Relaxed structures from a DFT study of the reaction O-H* + SnMe(NMe2)3 → O-SnMe(NMe2)2* + HNMe2 (first ligand exchange) on hydroxylated rutile SnO2(110), with 4.7 terminal OH and 4.7 bridging OH per nm²

They can include metastable forms and reference structures, such as a clean host or a free molecule. Learned potentials proposed many of the starting structures, and made any amorphous part.

A slab (C5H38N2O108Sn49), relaxed in r2SCAN+rVV10 with the first 90 atoms held:
202
Lattice="11.7086 0 0 4.0184 10.9974 0 0 0 35" pbc="T T F"
H 0.828 0.143 6.003
H 3.453 1.976 6.006
H 6.062 3.806 6
H 8.692 5.643 6.003
H 11.317 7.475 6.007
H 13.927 9.304 6.001
O 2.922 1.295 6.444
O 5.537 3.125 6.444
O 8.164 4.962 6.444
O 10.786 6.794 6.445
O 13.402 8.622 6.445
O 4.319 10.459 6.444
H 6.565 1.755 6.693
H 9.187 3.588 6.692
H 11.807 5.422 6.694
H 2.718 7.256 6.695
H 5.341 9.089 6.694
H 7.963 10.921 6.693
O 7.095 1.01 7.107
O 9.716 2.843 7.107
O 12.337 4.676 7.109
O 3.249 6.51 7.108
O 5.871 8.343 7.108
O 8.492 10.176 7.108
O 9.669 0.12 8.24
O 12.29 1.953 8.241
O 3.202 3.786 8.242
O 5.824 5.619 8.24
O 8.445 7.452 8.241
O 11.066 9.284 8.242
Sn 2.659 1.777 8.392
Sn 5.279 3.61 8.392
Sn 7.901 5.443 8.391
Sn 10.522 7.275 8.392
Sn 13.143 9.109 8.392
Sn 4.056 10.942 8.392
Sn 8.5 1.793 8.464
Sn 11.122 3.626 8.466
Sn 2.034 5.459 8.466
Sn 4.655 7.292 8.465
Sn 7.277 9.125 8.466
Sn 9.898 10.958 8.466
O 4.719 1.633 8.638
O 7.339 3.466 8.635
O 9.961 5.299 8.638
O 12.582 7.132 8.639
O 3.494 8.965 8.635
O 6.116 10.798 8.637
O 7.262 0.776 9.745
O 9.883 2.609 9.745
O 12.504 4.442 9.746
O 3.417 6.274 9.745
O 6.038 8.107 9.745
O 8.659 9.94 9.746
O 11.658 0.071 10.449
O 2.571 1.904 10.45
O 5.192 3.738 10.449
O 7.813 5.571 10.449
O 10.434 7.403 10.45
O 13.055 9.236 10.45
Sn 1.314 0.911 11.747
O 5.114 1.058 11.712
Sn 3.936 2.744 11.747
O 7.735 2.891 11.712
Sn 6.556 4.577 11.747
O 10.356 4.724 11.713
Sn 9.178 6.41 11.747
O 12.977 6.557 11.713
Sn 11.799 8.243 11.747
O 3.89 8.39 11.713
Sn 14.42 10.076 11.748
O 6.511 10.223 11.714
Sn 7.173 0.905 11.802
Sn 9.794 2.737 11.802
Sn 12.415 4.57 11.802
Sn 3.328 6.403 11.802
Sn 5.949 8.236 11.802
Sn 8.57 10.069 11.802
O 9.226 0.759 11.857
O 11.847 2.592 11.857
O 2.76 4.425 11.857
O 5.381 6.258 11.858
O 8.002 8.091 11.858
O 10.623 9.924 11.857
O 2.657 1.782 13.054
O 5.278 3.615 13.054
O 7.899 5.448 13.054
O 10.52 7.281 13.055
O 13.141 9.114 13.055
O 4.054 10.947 13.054
O 9.74 2.809 13.849
O 12.362 4.644 13.847
O 3.277 6.478 13.847
O 5.899 8.309 13.848
O 7.123 0.976 13.85
O 8.522 10.142 13.851
O 9.643 0.165 15.043
O 12.263 1.999 15.039
O 3.173 3.832 15.037
O 5.796 5.665 15.04
O 8.418 7.496 15.043
O 11.039 9.329 15.045
Sn 11.695 0.021 15.1
Sn 2.607 1.854 15.099
Sn 5.227 3.687 15.1
Sn 7.848 5.519 15.1
Sn 10.469 7.352 15.099
Sn 13.091 9.186 15.098
Sn 5.847 0.016 15.162
O 4.666 1.7 15.189
Sn 8.463 1.844 15.164
O 7.286 3.532 15.192
Sn 11.085 3.678 15.151
O 9.908 5.366 15.193
Sn 13.707 5.512 15.15
O 12.529 7.198 15.194
Sn 4.622 7.346 15.155
O 3.442 9.032 15.193
Sn 7.242 9.178 15.156
O 6.063 10.864 15.189
O 3.363 6.349 16.448
O 7.218 0.838 16.463
O 9.837 2.684 16.452
O 12.451 4.518 16.451
O 5.99 8.176 16.455
O 8.612 10.007 16.455
O 11.603 0.157 17.155
O 2.515 1.987 17.151
O 5.128 3.826 17.153
O 7.758 5.653 17.155
O 10.379 7.483 17.157
O 13.001 9.315 17.154
O 5.073 1.131 18.225
O 7.682 2.959 18.23
O 6.447 10.282 18.238
O 10.305 4.793 18.271
O 12.925 6.621 18.272
O 3.835 8.453 18.256
Sn 1.281 0.966 18.435
Sn 3.904 2.793 18.436
Sn 6.52 4.625 18.431
Sn 9.139 6.463 18.433
Sn 11.766 8.298 18.426
Sn 14.389 10.131 18.43
Sn 7.116 0.984 18.536
Sn 9.737 2.812 18.507
Sn 12.365 4.642 18.506
Sn 3.28 6.475 18.499
Sn 5.898 8.313 18.516
Sn 8.508 10.155 18.508
O 9.2 0.8 18.662
O 11.814 2.638 18.671
O 2.732 4.471 18.668
O 5.354 6.301 18.658
O 7.976 8.137 18.686
O 10.592 9.964 18.704
O 2.688 1.741 19.779
O 5.315 3.568 19.792
O 7.929 5.409 19.793
O 10.559 7.241 19.799
O 13.181 9.068 19.788
O 4.088 10.905 19.797
H 3.229 0.962 20.165
H 5.863 2.818 20.2
H 8.463 4.654 20.193
H 11.094 6.483 20.19
H 13.714 8.318 20.19
H 4.617 10.153 20.203
O 8.149 10.68 20.391
O 6.917 1.552 20.461
O 9.434 3.278 20.455
O 12.095 5.125 20.461
O 3.03 6.963 20.456
O 5.574 8.733 20.475
H 8.804 2.63 20.814
H 4.944 8.079 20.817
H 11.561 4.443 20.892
H 2.511 6.278 20.901
H 6.573 0.875 21.113
H 11.261 9.23 21.561
H 7.656 7.39 21.669
H 9.387 7.395 22.091
Sn 8.413 9.903 22.185
H 12.307 10.453 22.269
H 1.899 1.347 22.372
C 8.406 7.782 22.353
C 11.381 9.887 22.424
N 10.248 10.802 22.533
H 3.589 1.763 22.673
C 2.728 1.232 23.087
H 5.076 10.131 23.054
H 11.517 9.262 23.321
H 8.158 7.51 23.379
N 7.066 10.84 23.362
H 7.258 1.278 23.614
C 6.363 0.652 23.712
H 5.5 1.31 23.817
C 5.895 10.096 23.788
H 2.437 1.742 24.016
H 6.142 9.046 23.963
H 6.461 0.075 24.643
H 5.512 10.507 24.732

A slab (C5H38N2O108Sn49), relaxed in r2SCAN+rVV10 with the first 90 atoms held:
202
Lattice="11.7086 0 0 4.0184 10.9974 0 0 0 35" pbc="T T F"
H 0.828 0.143 6.003
H 3.453 1.976 6.006
H 6.062 3.806 6
H 8.692 5.643 6.003
H 11.317 7.475 6.007
H 13.927 9.304 6.001
O 2.922 1.295 6.444
O 5.537 3.125 6.444
O 8.164 4.962 6.444
O 10.786 6.794 6.445
O 13.402 8.622 6.445
O 4.319 10.459 6.444
H 6.565 1.755 6.693
H 9.187 3.588 6.692
H 11.807 5.422 6.694
H 2.718 7.256 6.695
H 5.341 9.089 6.694
H 7.963 10.921 6.693
O 7.095 1.01 7.107
O 9.716 2.843 7.107
O 12.337 4.676 7.109
O 3.249 6.51 7.108
O 5.871 8.343 7.108
O 8.492 10.176 7.108
O 9.669 0.12 8.24
O 12.29 1.953 8.241
O 3.202 3.786 8.242
O 5.824 5.619 8.24
O 8.445 7.452 8.241
O 11.066 9.284 8.242
Sn 2.659 1.777 8.392
Sn 5.279 3.61 8.392
Sn 7.901 5.443 8.391
Sn 10.522 7.275 8.392
Sn 13.143 9.109 8.392
Sn 4.056 10.942 8.392
Sn 8.5 1.793 8.464
Sn 11.122 3.626 8.466
Sn 2.034 5.459 8.466
Sn 4.655 7.292 8.465
Sn 7.277 9.125 8.466
Sn 9.898 10.958 8.466
O 4.719 1.633 8.638
O 7.339 3.466 8.635
O 9.961 5.299 8.638
O 12.582 7.132 8.639
O 3.494 8.965 8.635
O 6.116 10.798 8.637
O 7.262 0.776 9.745
O 9.883 2.609 9.745
O 12.504 4.442 9.746
O 3.417 6.274 9.745
O 6.038 8.107 9.745
O 8.659 9.94 9.746
O 11.658 0.071 10.449
O 2.571 1.904 10.45
O 5.192 3.738 10.449
O 7.813 5.571 10.449
O 10.434 7.403 10.45
O 13.055 9.236 10.45
Sn 1.314 0.911 11.747
O 5.114 1.058 11.712
Sn 3.936 2.744 11.747
O 7.735 2.891 11.712
Sn 6.556 4.577 11.747
O 10.356 4.724 11.713
Sn 9.178 6.41 11.747
O 12.977 6.557 11.713
Sn 11.799 8.243 11.747
O 3.89 8.39 11.713
Sn 14.42 10.076 11.748
O 6.511 10.223 11.714
Sn 7.173 0.905 11.802
Sn 9.794 2.737 11.802
Sn 12.415 4.57 11.802
Sn 3.328 6.403 11.802
Sn 5.949 8.236 11.802
Sn 8.57 10.069 11.802
O 9.226 0.759 11.857
O 11.847 2.592 11.857
O 2.76 4.425 11.857
O 5.381 6.258 11.858
O 8.002 8.091 11.858
O 10.623 9.924 11.857
O 2.657 1.782 13.054
O 5.278 3.615 13.054
O 7.899 5.448 13.054
O 10.52 7.281 13.055
O 13.141 9.114 13.055
O 4.054 10.947 13.054
O 7.119 0.974 13.849
O 9.743 2.811 13.847
O 12.361 4.642 13.846
O 3.279 6.472 13.844
O 5.903 8.307 13.847
O 8.525 10.139 13.853
O 9.643 0.166 15.042
O 12.262 1.999 15.039
O 3.172 3.827 15.048
O 5.799 5.667 15.046
O 8.419 7.496 15.047
Sn 11.696 0.018 15.099
Sn 2.605 1.849 15.099
Sn 5.228 3.687 15.095
Sn 7.852 5.518 15.101
Sn 13.704 5.509 15.144
Sn 4.623 7.348 15.149
Sn 10.471 7.351 15.104
Sn 13.093 9.187 15.107
O 11.038 9.329 15.059
Sn 5.841 0.013 15.167
O 4.665 1.7 15.19
Sn 8.466 1.845 15.15
O 7.288 3.533 15.192
Sn 11.086 3.677 15.156
O 9.91 5.365 15.192
O 12.529 7.199 15.197
O 3.443 9.028 15.181
Sn 7.245 9.177 15.154
O 6.065 10.86 15.188
O 7.219 0.848 16.448
O 3.364 6.343 16.434
O 9.831 2.686 16.453
O 12.446 4.526 16.452
O 5.985 8.196 16.455
O 8.595 10.01 16.47
O 11.622 0.136 17.147
O 5.141 3.82 17.147
O 2.513 1.952 17.155
O 7.77 5.653 17.16
O 10.377 7.479 17.167
O 13.023 9.313 17.169
O 5.073 1.123 18.213
O 3.829 8.436 18.244
O 7.686 2.958 18.264
O 10.299 4.79 18.291
O 12.93 6.621 18.284
Sn 3.906 2.787 18.412
Sn 6.527 4.627 18.428
Sn 11.775 8.295 18.435
O 6.46 10.267 18.373
Sn 1.268 0.961 18.451
Sn 7.124 0.977 18.501
Sn 9.745 2.806 18.511
Sn 12.362 4.646 18.511
Sn 3.281 6.455 18.474
Sn 9.14 6.467 18.452
Sn 5.877 8.31 18.512
Sn 8.529 10.141 18.538
Sn 14.414 10.134 18.46
O 2.73 4.455 18.639
O 5.364 6.299 18.627
O 9.194 0.803 18.659
O 11.821 2.649 18.666
O 7.954 8.134 18.724
O 10.603 9.961 18.657
O 2.721 1.739 19.788
O 5.307 3.577 19.782
O 7.923 5.408 19.806
O 10.557 7.248 19.805
O 13.159 9.104 19.805
O 4.094 10.922 19.767
H 3.323 1 20.153
H 5.841 2.828 20.188
H 8.453 4.66 20.211
H 11.085 6.501 20.215
H 13.685 8.437 20.311
O 3.118 6.876 20.439
O 8.371 10.769 20.447
O 6.836 1.443 20.453
O 9.461 3.249 20.472
O 12.12 5.107 20.471
O 5.397 8.521 20.521
H 4.655 7.891 20.67
H 6.207 0.797 20.817
H 8.863 2.592 20.858
H 11.587 4.423 20.901
H 2.654 6.169 20.907
H 7.797 10.265 21.103
Sn 4.833 10.325 21.683
H 1.307 2.027 21.826
H 11.271 1.712 21.88
H 13.618 10.903 22.055
C 0.534 1.396 22.261
H 6.763 7.867 22.267
N 14.931 9.29 22.378
N 6.757 9.965 22.447
H 12.871 9.458 22.721
C 13.773 10.082 22.757
H 4.276 7.556 22.936
H 3.05 0.993 22.953
C 7.104 8.638 22.953
H 8.194 8.556 23.038
H 14.241 7.487 23.2
C 3.411 8.144 23.248
H 0.558 1.474 23.348
C 7.254 10.995 23.355
H 8.339 10.884 23.471
H 13.846 10.501 23.774
H 6.682 8.446 23.951
H 3.549 8.426 24.304
H 6.808 10.937 24.359

A slab (C5H38N2O108Sn49), relaxed in r2SCAN+rVV10 with the first 90 atoms held:
202
Lattice="11.7086 0 0 4.0184 10.9974 0 0 0 35" pbc="T T F"
H 0.828 0.143 6.003
H 3.453 1.976 6.006
H 6.062 3.806 6
H 8.692 5.643 6.003
H 11.317 7.475 6.007
H 13.927 9.304 6.001
O 2.922 1.295 6.444
O 5.537 3.125 6.444
O 8.164 4.962 6.444
O 10.786 6.794 6.445
O 13.402 8.622 6.445
O 4.319 10.459 6.444
H 6.565 1.755 6.693
H 9.187 3.588 6.692
H 11.807 5.422 6.694
H 2.718 7.256 6.695
H 5.341 9.089 6.694
H 7.963 10.921 6.693
O 7.095 1.01 7.107
O 9.716 2.843 7.107
O 12.337 4.676 7.109
O 3.249 6.51 7.108
O 5.871 8.343 7.108
O 8.492 10.176 7.108
O 9.669 0.12 8.24
O 12.29 1.953 8.241
O 3.202 3.786 8.242
O 5.824 5.619 8.24
O 8.445 7.452 8.241
O 11.066 9.284 8.242
Sn 2.659 1.777 8.392
Sn 5.279 3.61 8.392
Sn 7.901 5.443 8.391
Sn 10.522 7.275 8.392
Sn 13.143 9.109 8.392
Sn 4.056 10.942 8.392
Sn 8.5 1.793 8.464
Sn 11.122 3.626 8.466
Sn 2.034 5.459 8.466
Sn 4.655 7.292 8.465
Sn 7.277 9.125 8.466
Sn 9.898 10.958 8.466
O 4.719 1.633 8.638
O 7.339 3.466 8.635
O 9.961 5.299 8.638
O 12.582 7.132 8.639
O 3.494 8.965 8.635
O 6.116 10.798 8.637
O 7.262 0.776 9.745
O 9.883 2.609 9.745
O 12.504 4.442 9.746
O 3.417 6.274 9.745
O 6.038 8.107 9.745
O 8.659 9.94 9.746
O 11.658 0.071 10.449
O 2.571 1.904 10.45
O 5.192 3.738 10.449
O 7.813 5.571 10.449
O 10.434 7.403 10.45
O 13.055 9.236 10.45
Sn 1.314 0.911 11.747
O 5.114 1.058 11.712
Sn 3.936 2.744 11.747
O 7.735 2.891 11.712
Sn 6.556 4.577 11.747
O 10.356 4.724 11.713
Sn 9.178 6.41 11.747
O 12.977 6.557 11.713
Sn 11.799 8.243 11.747
O 3.89 8.39 11.713
Sn 14.42 10.076 11.748
O 6.511 10.223 11.714
Sn 7.173 0.905 11.802
Sn 9.794 2.737 11.802
Sn 12.415 4.57 11.802
Sn 3.328 6.403 11.802
Sn 5.949 8.236 11.802
Sn 8.57 10.069 11.802
O 9.226 0.759 11.857
O 11.847 2.592 11.857
O 2.76 4.425 11.857
O 5.381 6.258 11.858
O 8.002 8.091 11.858
O 10.623 9.924 11.857
O 2.657 1.782 13.054
O 5.278 3.615 13.054
O 7.899 5.448 13.054
O 10.52 7.281 13.055
O 13.141 9.114 13.055
O 4.054 10.947 13.054
O 9.74 2.809 13.849
O 12.362 4.645 13.847
O 3.276 6.479 13.847
O 5.898 8.31 13.848
O 7.123 0.976 13.85
O 8.521 10.142 13.851
O 9.642 0.165 15.043
O 12.263 1.999 15.039
O 3.174 3.833 15.037
O 5.796 5.665 15.04
O 8.418 7.497 15.043
O 11.039 9.328 15.044
Sn 11.695 0.022 15.099
Sn 2.607 1.854 15.099
Sn 5.227 3.687 15.1
Sn 7.848 5.519 15.1
Sn 10.469 7.352 15.099
Sn 13.091 9.186 15.098
Sn 5.846 0.015 15.161
O 4.666 1.7 15.189
Sn 8.463 1.845 15.163
O 7.286 3.532 15.192
Sn 11.086 3.679 15.151
O 9.908 5.366 15.194
Sn 13.707 5.512 15.15
O 12.529 7.198 15.194
Sn 4.622 7.346 15.155
O 3.442 9.032 15.193
Sn 7.241 9.178 15.157
O 6.063 10.864 15.189
O 3.363 6.35 16.449
O 7.217 0.838 16.462
O 9.836 2.684 16.452
O 12.451 4.519 16.451
O 5.99 8.176 16.455
O 8.612 10.007 16.455
O 2.515 1.987 17.15
O 11.603 0.156 17.155
O 5.129 3.826 17.154
O 7.758 5.653 17.156
O 10.379 7.484 17.159
O 13.001 9.315 17.155
O 5.073 1.131 18.225
O 7.683 2.959 18.228
O 6.447 10.282 18.237
O 10.305 4.793 18.271
O 12.925 6.622 18.274
O 3.835 8.454 18.257
Sn 1.281 0.966 18.433
Sn 3.904 2.793 18.436
Sn 6.521 4.624 18.433
Sn 9.139 6.463 18.434
Sn 11.765 8.298 18.428
Sn 14.388 10.13 18.431
Sn 7.117 0.983 18.534
Sn 9.737 2.813 18.506
Sn 12.366 4.642 18.506
Sn 3.28 6.475 18.5
Sn 5.898 8.313 18.517
Sn 8.507 10.156 18.508
O 9.201 0.801 18.661
O 11.814 2.638 18.672
O 2.732 4.471 18.669
O 5.354 6.3 18.66
O 7.977 8.138 18.688
O 10.59 9.964 18.705
O 2.686 1.742 19.777
O 5.316 3.565 19.794
O 7.93 5.408 19.794
O 10.561 7.238 19.8
O 13.178 9.071 19.791
O 4.089 10.905 19.796
H 3.225 0.962 20.163
H 5.863 2.814 20.199
H 8.464 4.651 20.193
H 11.097 6.478 20.189
H 13.712 8.322 20.193
H 4.617 10.154 20.203
O 8.14 10.682 20.39
O 6.921 1.546 20.458
O 9.433 3.278 20.455
O 12.098 5.124 20.461
O 3.031 6.964 20.457
O 5.573 8.733 20.476
H 8.805 2.628 20.814
H 4.94 8.08 20.816
H 11.568 4.44 20.895
H 2.511 6.279 20.901
H 6.584 0.859 21.105
H 7.61 7.392 21.748
H 11.281 9.184 21.658
H 9.373 7.399 21.997
Sn 8.412 9.906 22.183
H 1.825 1.25 22.323
H 12.313 10.436 22.338
C 8.422 7.784 22.356
C 11.38 9.881 22.492
N 10.25 10.807 22.522
H 3.489 1.755 22.632
C 2.65 1.193 23.05
H 5.09 10.026 23.089
H 8.279 7.514 23.401
H 11.485 9.3 23.422
N 7.053 10.825 23.363
H 7.26 1.315 23.556
C 6.341 0.723 23.654
H 5.498 1.414 23.677
C 5.917 10.044 23.817
H 2.323 1.71 23.962
H 6.209 9.011 24.016
H 6.381 0.205 24.623
H 5.525 10.463 24.753

A slab (C5H38N2O108Sn49), relaxed in r2SCAN+rVV10 with the first 90 atoms held:
202
Lattice="11.7086 0 0 4.0184 10.9974 0 0 0 35" pbc="T T F"
H 0.828 0.143 6.003
H 3.453 1.976 6.006
H 6.062 3.806 6
H 8.692 5.643 6.003
H 11.317 7.475 6.007
H 13.927 9.304 6.001
O 2.922 1.295 6.444
O 5.537 3.125 6.444
O 8.164 4.962 6.444
O 10.786 6.794 6.445
O 13.402 8.622 6.445
O 4.319 10.459 6.444
H 6.565 1.755 6.693
H 9.187 3.588 6.692
H 11.807 5.422 6.694
H 2.718 7.256 6.695
H 5.341 9.089 6.694
H 7.963 10.921 6.693
O 7.095 1.01 7.107
O 9.716 2.843 7.107
O 12.337 4.676 7.109
O 3.249 6.51 7.108
O 5.871 8.343 7.108
O 8.492 10.176 7.108
O 9.669 0.12 8.24
O 12.29 1.953 8.241
O 3.202 3.786 8.242
O 5.824 5.618 8.24
O 8.445 7.452 8.241
O 11.066 9.284 8.242
Sn 2.659 1.777 8.392
Sn 5.279 3.61 8.392
Sn 7.901 5.443 8.391
Sn 10.522 7.275 8.392
Sn 13.143 9.109 8.392
Sn 4.056 10.942 8.392
Sn 8.5 1.793 8.464
Sn 11.122 3.626 8.466
Sn 2.034 5.459 8.466
Sn 4.655 7.292 8.465
Sn 7.277 9.125 8.466
Sn 9.898 10.958 8.466
O 4.719 1.633 8.638
O 7.339 3.466 8.635
O 9.961 5.299 8.638
O 12.582 7.132 8.638
O 3.494 8.965 8.635
O 6.116 10.798 8.637
O 7.262 0.776 9.745
O 9.883 2.609 9.745
O 12.504 4.442 9.746
O 3.417 6.274 9.746
O 6.038 8.107 9.745
O 8.659 9.94 9.746
O 11.658 0.071 10.449
O 2.571 1.904 10.45
O 5.192 3.738 10.449
O 7.813 5.57 10.449
O 10.434 7.403 10.45
O 13.056 9.236 10.45
Sn 1.314 0.911 11.747
O 5.114 1.058 11.712
Sn 3.936 2.744 11.747
O 7.735 2.891 11.712
Sn 6.556 4.577 11.747
O 10.356 4.724 11.713
Sn 9.178 6.41 11.747
O 12.977 6.557 11.713
Sn 11.799 8.243 11.747
O 3.89 8.39 11.713
Sn 14.42 10.076 11.748
O 6.511 10.223 11.714
Sn 7.173 0.904 11.802
Sn 9.794 2.737 11.802
Sn 12.415 4.57 11.802
Sn 3.328 6.403 11.802
Sn 5.949 8.236 11.802
Sn 8.57 10.069 11.802
O 9.226 0.759 11.857
O 11.847 2.592 11.857
O 2.76 4.425 11.858
O 5.381 6.258 11.858
O 8.002 8.091 11.858
O 10.623 9.924 11.857
O 2.657 1.782 13.054
O 5.278 3.615 13.054
O 7.899 5.448 13.054
O 10.52 7.28 13.054
O 13.141 9.114 13.054
O 4.054 10.947 13.054
O 7.12 0.972 13.85
O 9.744 2.808 13.846
O 12.364 4.64 13.845
O 3.281 6.471 13.845
O 5.903 8.304 13.847
O 8.526 10.139 13.852
O 9.642 0.163 15.05
O 12.264 1.999 15.041
O 3.173 3.825 15.049
Sn 11.697 0.018 15.093
Sn 2.607 1.847 15.097
Sn 5.229 3.686 15.095
Sn 7.854 5.518 15.099
Sn 13.706 5.508 15.145
O 5.8 5.666 15.051
Sn 10.473 7.351 15.108
O 8.422 7.497 15.052
Sn 13.091 9.184 15.108
O 11.037 9.328 15.057
Sn 5.84 0.011 15.168
O 4.666 1.698 15.188
Sn 8.466 1.844 15.151
O 7.288 3.532 15.189
Sn 11.088 3.679 15.153
O 9.912 5.366 15.188
O 12.53 7.197 15.195
Sn 4.623 7.347 15.153
O 3.441 9.027 15.182
Sn 7.246 9.178 15.153
O 6.066 10.86 15.182
O 7.214 0.848 16.449
O 9.83 2.692 16.448
O 3.36 6.342 16.437
O 12.443 4.532 16.452
O 5.984 8.203 16.452
O 8.592 10.014 16.474
O 11.63 0.135 17.136
O 5.145 3.808 17.146
O 2.522 1.942 17.153
O 7.784 5.646 17.156
O 10.391 7.478 17.178
O 13.011 9.301 17.172
O 5.074 1.116 18.24
O 3.824 8.431 18.236
O 7.684 2.955 18.265
O 10.303 4.792 18.29
O 12.94 6.622 18.318
Sn 1.271 0.962 18.443
Sn 3.908 2.783 18.415
Sn 6.532 4.626 18.42
Sn 14.412 10.134 18.431
O 6.457 10.264 18.379
Sn 7.13 0.97 18.503
Sn 9.745 2.811 18.505
Sn 12.365 4.643 18.513
Sn 3.288 6.449 18.483
Sn 9.144 6.468 18.451
Sn 5.872 8.309 18.507
Sn 11.784 8.291 18.467
Sn 8.526 10.136 18.545
O 9.201 0.814 18.628
O 2.726 4.442 18.617
O 5.381 6.299 18.586
O 11.822 2.646 18.656
O 7.951 8.131 18.724
O 10.598 9.955 18.665
O 4.086 10.925 19.744
O 2.712 1.74 19.792
O 5.307 3.581 19.781
O 7.927 5.407 19.802
O 10.56 7.239 19.821
O 13.155 9.18 19.788
H 3.301 1.001 20.166
H 5.84 2.838 20.191
H 8.456 4.659 20.207
H 11.086 6.486 20.223
O 6.863 1.434 20.459
O 9.458 3.245 20.469
O 12.112 5.087 20.476
O 3.261 6.724 20.46
O 5.351 8.497 20.512
O 8.346 10.736 20.467
H 13.658 8.848 20.588
H 4.658 7.807 20.653
H 6.245 0.787 20.836
H 8.844 2.595 20.843
H 11.572 4.401 20.893
H 2.744 6.04 20.903
H 7.754 10.223 21.082
Sn 4.715 10.284 21.652
H 1.217 1.964 21.849
H 9.443 0.018 21.9
H 11.178 1.685 21.899
N 14.657 9.293 22.157
C 12.139 1.345 22.281
H 6.609 7.823 22.302
N 6.61 9.922 22.476
C 13.623 10.219 22.629
H 12.675 9.678 22.733
H 3.911 7.524 22.788
H 2.914 0.949 22.978
H 8.058 8.511 23.04
C 6.966 8.596 22.978
H 13.891 7.587 23.122
C 3.101 8.184 23.098
H 12.166 1.425 23.368
C 7.117 10.951 23.377
H 8.202 10.835 23.481
H 13.855 10.674 23.603
H 6.567 8.408 23.986
H 3.3 8.526 24.125
H 6.683 10.896 24.388
